With PBEsol, we obtain for CaGa2O4 (P21) a calculated lowest direct band-gap energy E_dir of 3.011 eV.

With LDA, we obtain for K₂Li₂TiSe₄ (C222) (cell parameters taken from K₂Li₂TiTe₄) a calculated lowest direct band-gap energy E_dir of 1.786 eV.

With M11-L, we obtain for GeSi₃ (P2/m) (-1.5% biaxial strain in (010), no Poisson relaxation) a calculated lowest direct band-gap energy E_dir of 0.729 eV.

Calculations on RbKCdO₂ (I4mm) with B3PW91 yield a calculated lowest direct band-gap energy E_dir of 3.409 eV.

With HSE06, we obtain for Ga₂AlSb₃ (I4̄m2) (uniaxial strain ε = +2.4% along [100]) a calculated lowest direct band-gap energy E_dir of 0.888 eV.

Calculations on NaBaScWO₆ (F4̄3m) with DD-PBE0 yield a calculated lowest direct band-gap energy E_dir of 3.967 eV.

With rev-vdW-DF2, we obtain for Li₂HgSiS₃Te (Cm) a calculated lowest direct band-gap energy E_dir of 1.180 eV.

With LDA, we obtain for lanthana (R3̄) a calculated lowest direct band-gap energy E_dir of 3.659 eV. As measured, La2O3 (C-form, Ia-3) has an optical gap of 5.6 eV (film, onset of strong absorption, UV absorption edge).